DFT results

According to PBEsol, monoclinic YTaSe4 (P2/c, No. 13) has an elastic Debye temperature of 197.1 K.
According to PET-OMAD-S (machine-learned potential), cubic Sr3PbTe4 (Pm-3m, No. 221) has an elastic Debye temperature of 187.6 K.
According to PBEsol, alpha-Zr (P = 4.5 GPa) has an elastic Debye temperature of 244.3 K. When Zr (hcp, P63/mmc) at ambient pressure is measured, the Debye temperature is 289 K.
According to r²SCAN, tetragonal NiRuAl2 (P4/mmm, No. 123) has an elastic Debye temperature of 572.1 K.
According to PBEsol, Na4BrF3 (Pm-3m) has an elastic Debye temperature of 346.6 K.
At the r²SCAN level, TaNbC (P3m1) shows an elastic Debye temperature of 469.1 K.
At the PBEsol level, hexagonal MgCu2 (P6/mmm, No. 191) shows an elastic Debye temperature of 361.1 K. In experiments on MgCu2 (C15, Fd-3m), the Debye temperature is 332 K.
According to PBEsol, TaAl2 (P6/mmm) has an elastic Debye temperature of 339.1 K.
At the PET-OMat-S (machine-learned potential) level, monoclinic GaAl2P2N (Cm, No. 8) shows an elastic Debye temperature of 542.6 K.
At the PBEsol level, trigonal Ag2CuAl (P3m1, No. 156) shows an elastic Debye temperature of 287.2 K.
According to PBEsol, D022 TaNi3 (I4/mmm, No. 139) has an elastic Debye temperature of 423.4 K.
At the PBEsol level, β-Y2Si2O7 shows an elastic Debye temperature of 545.4 K.